DFT-PBEsol predicts that a CdGa4Sb4S(11-20) slab (space group R3m) (film thickness 6.4 Å) has a VBM depth below vacuum of 4.8 eV.
PET-OMat-S (machine-learned potential) gives Ti4Ru5Ga (space group P4/mmm) a lowest Γ-point phonon frequency excluding acoustic modes (imaginary reported as negative) of 66.38 cm^-1.
DFT-HSE06 gives a (110)-oriented film of Y3ZnGa2 (with a thickness of about 10 Å) (remark: doubtful: this k-mesh is coarse for a metal) a workfunction of 3.5 eV.
PET-MAD-S 1.6 (machine-learned potential) gives a Hf3Ti3GeSi2(10-10) slab (space group P-62m) (film thickness 12.1 Å) an E_surf of 2.4 J m⁻².
HSE03 predicts that Ag11AuSn4 (space group Pm) (short dopant–dopant distance) (remark: doubtful) has an electronic density of states near the Fermi level (within about 0.4 eV) of 0.257 states/eV per atom.
DFT-r2SCAN gives a neutral Ti vacancy in Ti3Zn2N (space group P4132) (24-atom cell) an electronic density of states near the Fermi level (within about 0.4 eV) of 0.802 states/eV per atom.
r2SCAN+rVV10 predicts that a neutral Sc monovacancy (v(Sc)) in ScTi2VO6 (space group R3) (supercell of 40 atoms) has an electronic density of states near the Fermi level (within about 0.4 eV) of 0.405 states/eV per atom, a degree of spin polarisation around EF of 34.41 %, a M_tot per cell of 12.9 Bohr magnetons and a largest on-site spin moment of 2.113 Bohr magnetons.
MS-PBEl gives Lu at the Sn position (LuSn) in ilmenite CdSnO3 (space group R-3) (1-in-8 replacement) a M_tot per cell of 1 Bohr magnetons and a largest on-site spin moment of 0.085 Bohr magnetons.
PET-OMAD-S (machine-learned potential) gives a neutral Zn monovacancy (VZn) (6-fold site) in CaZn2 (space group P63/mmc) (36-site supercell, μ_Zn at the Zn-rich limit) a formation energy E_f of 1.4 eV.
HISS predicts that BaInTeO6 (space group P312) has a computed band-gap energy of 0.0 eV.
DFT-r2SCAN gives a Ge5S2Se2Te(11-20) slab (space group R3m) (film thickness 7.8 Å) an E_surf of 0.2 J m⁻².
r2SCAN+rVV10 predicts that the (010) surface of MnAlB (space group C2/m) (5.8 Å film) (remark: doubtful: it includes the strain energy of another functional's geometry) has an E_surf of 2.3 J m⁻².
DFT-HSE06 gives a neutral Na vacancy (3-fold site) in Na3MgHP2O8 (space group P-1) (45-atom cell) a computed largest gap near EF of 6.487 eV, a computed energy separation between the highest filled and lowest empty states of 0.156 eV, a M_tot per cell of 1 Bohr magnetons and a largest on-site spin moment of 0.162 Bohr magnetons.
DFT-r2SCAN gives Si at the C position (SiC) in Nb2CN (space group P-6m2) (1-in-8 replacement) a lattice parameter a of 3.069 angstrom, a length of lattice vector c of 11.06 angstrom, an average distance from the impurity site to the 6 nearest atoms of 2.374 angstrom and a relative change in mean atomic volume of 3.178 %.
optB88-vdW predicts that Y4BiS3 (space group Cmmm) has an electronic density of states near the Fermi level (within about 0.4 eV) of 0.400 states/eV per atom.
PET-OMat-S (machine-learned potential) predicts that SrZnBiSb (space group I4/mmm) (remark: without LO-TO splitting) has a maximum zone-center phonon frequency (no LO-TO splitting) of 160 cm^-1.
SevenNet-0 (machine-learned potential) gives a Zr3Te(110) slab (space group P4/mmm) (film thickness 5.2 Å) an E_surf of 0.9 J m⁻².
r2SCAN+SOC gives Bi at the Hf position (BiHf) in ordered Hf0.2Ti0.8N (space group I4/mmm) (1-in-5 replacement) (remark: doubtful: it includes the strain energy of another functional's geometry) a ΔE_sub of 9.8 eV.
DFT-HSE06 predicts that substitutional Ga (GaTi) in hexagonal close-packed Ti (1-in-36 replacement) has a ΔE_sub of -1.0 eV.
DFT-r2SCAN predicts that a neutral Zr monovacancy (VZr) (site 3 of 3) in HfZr2N3 (space group P-6m2) (supercell of 48 atoms) has an electronic density of states near the Fermi level (within about 0.4 eV) of 0.248 states/eV per atom.
HSE12s gives a Ti2VMoC4(11-20) slab (space group R3m) (film thickness 7.5 Å) a computed band-gap energy of 0.0 eV.
DFT-PBEsol gives a neutral Ni interstitial in NiCdF6 (space group R-3) (32-atom cell, from the pure elements) a formation energy E_f of -1.8 eV.
DFT-HSE06 predicts that Sb at the P position (SbP) (site 3 of 4) in ordered InP0.5As0.5 (space group P3m1) (1-in-12 replacement) (remark: doubtful: it includes the strain energy of another functional's geometry) has a ΔE_sub of 0.4 eV.
DFT-HSE06 gives Sc8C3Se3O (space group R-3m) an electronic density of states near the Fermi level (within about 0.4 eV) of 0.293 states/eV per atom.
DFT-r2SCAN predicts that Sc at the Ta position (ScTa) in Ta2O5 (space group Cmmm) (1-in-12 replacement) has a ΔE_sub of 3.5 eV.
DFT-PBEsol predicts that Ti3In2Se6 (space group C2/m) has an electronic density of states near the Fermi level (within about 0.4 eV) of 0.572 states/eV per atom.
DFT (LDA) predicts that a sheet of AuF2 (space group Cmce) (1 layer) has a workfunction of 6.4 eV.
PET-OMat-S (machine-learned potential) predicts that Ga2Al2BAs5 (space group R3m) has a bulk modulus of 70 GPa.
DFT-HSE06 gives SrZnBiF (space group P4/nmm) a lattice parameter a of 4.377 angstrom, a length of lattice vector c of 9.642 angstrom, a ρ of 6.851 g/cc, a mean nearest-neighbor separation of 2.675 angstrom and an average distance between Bi and its 4 nearest neighbours of 2.811 angstrom.
DFT-PBEsol predicts that Hf3C2N (space group P-3m1) has an electronic density of states near the Fermi level (within about 0.2 eV) of 0.160 states/eV per atom, a G_Hill of 200.8 GPa, an isotropic Young's modulus in the Voigt–Reuss–Hill (VRH) scheme of 478.6 GPa, a C11 of 524.3 GPa, a C12 of 123.6 GPa and a C13 of 131.8 GPa.
rev-vdW-DF2 gives a 2D sheet of CaTlSCl (space group R3m) (1 monolayer) a mean nearest-neighbor separation of 2.809 angstrom, a thickness excluding van der Waals radii of 4.807 angstrom and a lattice parameter a of 4.044 angstrom.
PET-OMat-S (machine-learned potential) gives a neutral Nb monovacancy (VNb) in Nb2Cr3Al (space group R-3m) (24-site supercell, all Δμ = 0 relative to the elemental phases) a formation energy E_f of 4.3 eV.